With rMS-RPBEl, we obtain for the Ta-Nb-Co-Al compound TaNb₂Co₂Al₇ [Cm] (+1.5% [010] uniaxial strain, lateral dimensions fixed) a density of states N(E) averaged over approximately EF ± 0.4 eV of 0.638 states/eV per atom.
Calculations on ScIn₂Te₄ (scandium indium telluride) [Imma] with r2SCAN yield a density of states N(E) averaged over approximately EF ± 0.4 eV of 0.397 states/eV per atom.
Calculations on Co₆NiGe₄ (cobalt nickel germanide) [P3m1] with PBEsol+SOC yield a density of states N(E) averaged over approximately EF ± 0.4 eV of 1.066 states/eV per atom, a largest on-site spin moment of 1.013 μB and a max. abs. orbital moment on a single atom of 0.080 μB.
Calculations on BaCrV2O8 [P-3m1] (on the lattice of BaMoV2O8) with MS2 yield a density of states N(E) averaged over approximately EF ± 0.4 eV of 0.235 states/eV per atom, a spin polarization ratio near the Fermi energy of 98.29 % and a largest on-site spin moment of 1.932 μB.
Calculations on the Fe-Ru-Pt-Ni compound Fe₂Ru₂Pt₄Ni₅ [Cm] with r²SCAN+rVV10 yield a density of states N(E) averaged over approximately EF ± 0.4 eV of 0.870 states/eV per atom, a spin polarization ratio near the Fermi energy of -32.56 % and a largest on-site spin moment of 3.309 μB.
With optPBE-vdW, we obtain for Mg4La4BiAs3O2 [Amm2] (on the lattice of Mg4La4BiSb3O2) a density of states N(E) averaged over approximately EF ± 0.4 eV of 0.524 states/eV per atom.
Calculations on the Ti-Re-Al compound Ti₃Re₈Al [P3m1] (+3% isotropic strain within the (0001) plane) with PBEsol (remark: doubtful: the average over energy may be far from the value at the Fermi level itself, and can even change the other way) yield a density of states N(E) averaged over approximately EF ± 0.4 eV of 0.851 states/eV per atom.
Calculations on Sr3MnFeO7 [Cmcm] with HSE12s (remark: not the ground state) yield a density of states N(E) averaged over approximately EF ± 0.4 eV of 0.048 states/eV per atom, a spin polarization ratio near the Fermi energy of 93.10 % and a largest on-site spin moment of 3.737 μB.